* MgO, migration of the Cd(Mg)–Va(Mg) pair, path: the lowest for long-range travel, charge -2: DFT-r2SCAN (remark: not checked against measurements) lowest principal value of the elastic dipole difference, saddle point minus orientation-averaged ground state (positive = expansive) -1.2 eV, second-largest eigenvalue of the migration dipole tensor P_sad − ⟨P_gs⟩, ground state averaged over its orientations, positive sign for dilation 2.2 eV, max. principal value of the migration dipole tensor, transition state minus orientational average of the ground state (> 0 for expansion) 15.8 eV
* CdTe, oxygen diffusing interstitially, path: the lowest for long-range travel, charge 0: DFT-r2SCAN (remark: a rival form or path lies close; not checked against measurements) lowest principal value of the elastic dipole difference, saddle point minus orientation-averaged ground state (positive = expansive) -2.3 eV, second-largest eigenvalue of the migration dipole tensor P_sad − ⟨P_gs⟩, ground state averaged over its orientations, positive sign for dilation -0.9 eV, max. principal value of the migration dipole tensor, transition state minus orientational average of the ground state (> 0 for expansion) 0.6 eV
* anatase TiO2 (space group I4_1/amd, #141), calcium diffusing interstitially, path: the lowest for long-range travel, charge +2: DFT-HSE06 (remark: a rival form or path lies close; not checked against measurements) lowest principal value of the elastic dipole difference, saddle point minus orientation-averaged ground state (positive = expansive) -10.5 eV, second-largest eigenvalue of the migration dipole tensor P_sad − ⟨P_gs⟩, ground state averaged over its orientations, positive sign for dilation 4.9 eV, max. principal value of the migration dipole tensor, transition state minus orientational average of the ground state (> 0 for expansion) 19.0 eV
* C (space group Fd-3m, #227), migration of the Te(C)–Va(C) pair, path: the lowest for long-range travel, charge 0: DFT-r2SCAN (remark: depends on the cell's size; this method missed its lab check) lowest principal value of the elastic dipole difference, saddle point minus orientation-averaged ground state (positive = expansive) -39.4 eV, second-largest eigenvalue of the migration dipole tensor P_sad − ⟨P_gs⟩, ground state averaged over its orientations, positive sign for dilation 26.2 eV, max. principal value of the migration dipole tensor, transition state minus orientational average of the ground state (> 0 for expansion) 42.0 eV
* c-BN, migration of the La(B)–Va(B) pair, path: the lowest for long-range travel, charge -3: DFT-PBEsol (remark: not checked against measurements) lowest principal value of the elastic dipole difference, saddle point minus orientation-averaged ground state (positive = expansive) -18.5 eV, second-largest eigenvalue of the migration dipole tensor P_sad − ⟨P_gs⟩, ground state averaged over its orientations, positive sign for dilation 1.7 eV, max. principal value of the migration dipole tensor, transition state minus orientational average of the ground state (> 0 for expansion) 19.0 eV
* theta-TaN (space group P-6m2, #187), migration of the Sn(Ta)–Va(Ta) pair, path: the lowest for long-range travel: RPBE (remark: a rival form or path lies close; not checked against measurements) lowest principal value of the elastic dipole difference, saddle point minus orientation-averaged ground state (positive = expansive) -1.9 eV, second-largest eigenvalue of the migration dipole tensor P_sad − ⟨P_gs⟩, ground state averaged over its orientations, positive sign for dilation 3.5 eV, max. principal value of the migration dipole tensor, transition state minus orientational average of the ground state (> 0 for expansion) 15.9 eV
* rhombohedral LaAlO3 (space group R-3c), P migration by the interstitial mechanism, path: the lowest for long-range travel, charge -1: DFT-r2SCAN (remark: rough, as the host's stress is far from linear; depends on the cell's size; a rival form or path lies close; not checked against measurements) lowest principal value of the elastic dipole difference, saddle point minus orientation-averaged ground state (positive = expansive) -0.2 eV, second-largest eigenvalue of the migration dipole tensor P_sad − ⟨P_gs⟩, ground state averaged over its orientations, positive sign for dilation 6.6 eV, max. principal value of the migration dipole tensor, transition state minus orientational average of the ground state (> 0 for expansion) 16.3 eV
* theta-Al2O3, sulfur diffusing interstitially, path: the lowest for long-range travel along one line, charge -2: DFT-HSE06 (remark: not checked against measurements) lowest principal value of the elastic dipole difference, saddle point minus orientation-averaged ground state (positive = expansive) -15.6 eV, second-largest eigenvalue of the migration dipole tensor P_sad − ⟨P_gs⟩, ground state averaged over its orientations, positive sign for dilation -0.2 eV, max. principal value of the migration dipole tensor, transition state minus orientational average of the ground state (> 0 for expansion) 16.5 eV
* ZrSiO4 (space group I41/amd), Sb migration by the interstitial mechanism, path: the lowest for long-range travel along one line, charge +3: DFT-HSE06 (remark: not checked against measurements) lowest principal value of the elastic dipole difference, saddle point minus orientation-averaged ground state (positive = expansive) -5.2 eV, second-largest eigenvalue of the migration dipole tensor P_sad − ⟨P_gs⟩, ground state averaged over its orientations, positive sign for dilation -5.0 eV, max. principal value of the migration dipole tensor, transition state minus orientational average of the ground state (> 0 for expansion) 1.8 eV
* C-type Sc2O3, cobalt diffusing interstitially, path: the lowest for long-range travel, charge +1: DFT-HSE06 (remark: the supercell may bias an open shell's anisotropy; not checked against measurements) lowest principal value of the elastic dipole difference, saddle point minus orientation-averaged ground state (positive = expansive) -3.0 eV, second-largest eigenvalue of the migration dipole tensor P_sad − ⟨P_gs⟩, ground state averaged over its orientations, positive sign for dilation 8.0 eV, max. principal value of the migration dipole tensor, transition state minus orientational average of the ground state (> 0 for expansion) 9.7 eV
* GaAs, silicon diffusing interstitially, path: the lowest for long-range travel, charge 0: DFT-r2SCAN (remark: a rival form or path lies close; this method missed its lab check) lowest principal value of the elastic dipole difference, saddle point minus orientation-averaged ground state (positive = expansive) -2.8 eV, second-largest eigenvalue of the migration dipole tensor P_sad − ⟨P_gs⟩, ground state averaged over its orientations, positive sign for dilation -2.2 eV, max. principal value of the migration dipole tensor, transition state minus orientational average of the ground state (> 0 for expansion) 1.6 eV
* Ag, migration of the Pt(Ag)–Va(Ag) pair, path: the lowest for long-range travel: DFT-r2SCAN (remark: a rival form or path lies close; the same calculation in PBEsol missed its lab check) lowest principal value of the elastic dipole difference, saddle point minus orientation-averaged ground state (positive = expansive) -0.4 eV, second-largest eigenvalue of the migration dipole tensor P_sad − ⟨P_gs⟩, ground state averaged over its orientations, positive sign for dilation 0.6 eV, max. principal value of the migration dipole tensor, transition state minus orientational average of the ground state (> 0 for expansion) 6.5 eV
* AlAs, migration of the Zn(Al)–Va(Al) pair, path: the lowest for long-range travel, charge -4: DFT-HSE06 (remark: the pair may not be bound; a rival form or path lies close; not checked against measurements) lowest principal value of the elastic dipole difference, saddle point minus orientation-averaged ground state (positive = expansive) -3.6 eV, second-largest eigenvalue of the migration dipole tensor P_sad − ⟨P_gs⟩, ground state averaged over its orientations, positive sign for dilation -1.6 eV, max. principal value of the migration dipole tensor, transition state minus orientational average of the ground state (> 0 for expansion) 3.9 eV
* wurtzite BeO, helium diffusing interstitially, path: the lowest for long-range travel along one line, charge 0: DFT-PBEsol (remark: not checked against measurements) lowest principal value of the elastic dipole difference, saddle point minus orientation-averaged ground state (positive = expansive) -4.7 eV, second-largest eigenvalue of the migration dipole tensor P_sad − ⟨P_gs⟩, ground state averaged over its orientations, positive sign for dilation 6.8 eV, max. principal value of the migration dipole tensor, transition state minus orientational average of the ground state (> 0 for expansion) 6.8 eV
* CaF2 (space group Fm-3m), Zn migration by the vacancy mechanism, path: the lowest for long-range travel, on Ca's site, paired with a vacancy of Ca, charge -2: DFT-HSE06 (remark: a rival form or path lies close; not checked against measurements) lowest principal value of the elastic dipole difference, saddle point minus orientation-averaged ground state (positive = expansive) 0.7 eV, second-largest eigenvalue of the migration dipole tensor P_sad − ⟨P_gs⟩, ground state averaged over its orientations, positive sign for dilation 7.8 eV, max. principal value of the migration dipole tensor, transition state minus orientational average of the ground state (> 0 for expansion) 12.3 eV
* 3C-SiC (space group F-43m), P migration by the vacancy mechanism, path: the lowest for long-range travel, on Si's site, paired with a vacancy of Si, charge 0: DFT-PBEsol (remark: a rival form or path lies close; not checked against measurements) lowest principal value of the elastic dipole difference, saddle point minus orientation-averaged ground state (positive = expansive) -1.2 eV, second-largest eigenvalue of the migration dipole tensor P_sad − ⟨P_gs⟩, ground state averaged over its orientations, positive sign for dilation 14.0 eV, max. principal value of the migration dipole tensor, transition state minus orientational average of the ground state (> 0 for expansion) 24.2 eV
* zinc-blende GaP (space group F-43m), Zn migration by the interstitial mechanism, path: the lowest for long-range travel, charge +2: DFT-r2SCAN (remark: not checked against measurements) lowest principal value of the elastic dipole difference, saddle point minus orientation-averaged ground state (positive = expansive) -1.9 eV, second-largest eigenvalue of the migration dipole tensor P_sad − ⟨P_gs⟩, ground state averaged over its orientations, positive sign for dilation 0.5 eV, max. principal value of the migration dipole tensor, transition state minus orientational average of the ground state (> 0 for expansion) 0.5 eV
* HfSiO4 (space group I4_1/amd, #141), migration of the C(O)–Va(O) pair, path: the lowest for long-range travel along one line, charge -2: DFT-HSE06 (remark: a rival form or path lies close; not checked against measurements) lowest principal value of the elastic dipole difference, saddle point minus orientation-averaged ground state (positive = expansive) 5.8 eV, second-largest eigenvalue of the migration dipole tensor P_sad − ⟨P_gs⟩, ground state averaged over its orientations, positive sign for dilation 9.7 eV, max. principal value of the migration dipole tensor, transition state minus orientational average of the ground state (> 0 for expansion) 20.0 eV
* tetragonal GeO2, zinc diffusing interstitially, path: the lowest for long-range travel along one line, charge +2: DFT-PBEsol (remark: not checked against measurements) lowest principal value of the elastic dipole difference, saddle point minus orientation-averaged ground state (positive = expansive) 0.1 eV, second-largest eigenvalue of the migration dipole tensor P_sad − ⟨P_gs⟩, ground state averaged over its orientations, positive sign for dilation 0.1 eV, max. principal value of the migration dipole tensor, transition state minus orientational average of the ground state (> 0 for expansion) 0.8 eV
* monoclinic ZrO2 (space group P21/c), Pd migration by the interstitial mechanism, path: the lowest for long-range travel within one plane, charge +2: DFT-r2SCAN (remark: not checked against measurements) lowest principal value of the elastic dipole difference, saddle point minus orientation-averaged ground state (positive = expansive) -5.8 eV, second-largest eigenvalue of the migration dipole tensor P_sad − ⟨P_gs⟩, ground state averaged over its orientations, positive sign for dilation 10.9 eV, max. principal value of the migration dipole tensor, transition state minus orientational average of the ground state (> 0 for expansion) 30.7 eV